Computed values

CuNbS3 in R-3; DFT (r2SCAN); ΔE_f -0.81 eV per atom